r2SCAN with a full core hole predicts that an O atom (neighbours Ga at 1.83 Å (which has 4 O), Ga at 1.88 Å (4 O), Ga at 1.90 Å (4 O)) in a-Ga-Zn-O (cation ratio Ga:Zn = 1:1) (defect-free, quenched sample 6, 1 eV broadening, energy scale calibrated to ZnO's measured peak) (remark: such values missed their lab check; a learned potential made the glass) has an oxygen K-edge XAS onset (0.25 Mb cross-section threshold) of 532.84 eV, an O K-edge XAS intensity-weighted average energy (IWAE, 528–548 eV) of 539.14 eV, an O K-edge XANES peak energy (peak 1 of 3) of 534.7 eV, an E<sub>peak</sub> (O K-edge XAS, 2nd of 3 peaks) of 537.2 eV and an energy of the 3rd of 3 absorption maxima at the oxygen K edge of 539.0 eV.

HISS predicts that interstitial K near the interface of HfO2/SiO2 on Si(001) (model 2) (3.2 Å into the amorphous SiO2 from interface 4, the lower (001) face of Si against SiO2, bonded to 5 O at charge +1, Fermi level at the VBM of Si, against bcc K) (remark: one site in one model; a hybrid's energy for a metal is a doubtful reference; not checked against measurements) has a defect formation energy E<sub>f</sub> for q = +1 of -3.11 eV.

LAK on r2SCAN geometries gives AlSb (space group F-43m) doped with Cd to 1.1×10²¹ cm⁻³ (6.25% substitution of Al) (periodic array of neutral dopants, at the undoped r2SCAN+rVV10 lattice, no spin-orbit coupling) (remark: not checked against measurements) an E<sub>VBM</sub> − E<sub>F</sub> of the pure host at equal hole concentration with a homogeneous compensating background charge of 0.280 eV.

r2SCAN+rVV10 with HSE06 band edges predicts that antimony-site copper in antimonselite (Sb<sub>2</sub>Se<sub>3</sub>) (on the 4c site with 5 Se neighbours at a mean 2.84 Å, in the growth that favours it most, with chemical potentials relative to the elements of -0.31 eV for Cu and -0.62 eV for Sb) (remark: not checked against measurements) has a formation energy E<sub>f</sub> of the defect with charge +2 for a Fermi level at the top of the valence band of 0.26 eV, a formation energy E<sub>f</sub> of the defect with charge +1 for a Fermi level at the top of the valence band of 1.31 eV, a formation energy E<sub>f</sub> of the defect with charge -1 for a Fermi level at the top of the valence band of 1.61 eV and a formation energy E<sub>f</sub> of the defect with charge -2 for a Fermi level at the top of the valence band of 2.13 eV.

DD-PBE0 on HSE06 geometries predicts that a pair made of gallium-site iron and oxygen-site sulfur in β-Ga<sub>2</sub>O<sub>3</sub> in C2/m, No. 12 (charge +2, spin 5/2, on the O site with 3 Ga at a mean 1.91 Å and the Ga site with 6 O at a mean 2.00 Å, about C1 symmetry, nucleus: O with 3 Ga at 1.89 to 2.07 Å and 1 Fe at 2.10 Å, 2.1 Å from the atom with the most spin) has a ¹⁷O hyperfine coupling (A<sub>xx</sub> + A<sub>yy</sub> + A<sub>zz</sub>)/3 of -9.15 MHz, a ¹⁷O anisotropic hfi parameter (A∥ − a)/2 of -2.29 MHz, a nuclear quadrupole coupling constant of ¹⁷O of -2.24 MHz and an atomic spin population (Voronoi partitioning) of 0.073 electrons.

HSE06 predicts that Au on Si's site next to Sn on Si's site in diamond cubic Si in Fd-3m (charge +1, spin 1, about C3v symmetry, nucleus: Si with 4 Si at 2.36 to 2.37 Å, 5.73 Å from the atom with the most spin, mean of 3 alike) (remark: the ground state is unsure; the isotropic part lacks core polarization) has a ²⁹Si A-tensor principal component of least magnitude of -4.01 MHz, an intermediate-magnitude principal value of the ²⁹Si hyperfine tensor of -4.21 MHz and a largest-magnitude principal component of A(²⁹Si) of -9.17 MHz.

r2SCAN+rVV10 predicts that a C atom (bonded to 3 H and Si; one of 3 alike) of intact adsorbed SiMe4 on HfO<sub>2</sub>(001) (monoclinic, clean surface) (coverage 0.95 per nm²) (remark: the surface is metastable, as it has a lower form) has a bond length d(C-H) of 1.09 Å, a bond length d(C-Si) of 1.87 Å and a vertical offset Δz from the highest non-H atom of the pre-adsorption surface of 3.6 Å.

r²SCAN predicts that AlAs in F-43m (in compression along [110], other stresses relaxed) has a relative volume change at 12% compressive strain of -7.4 %.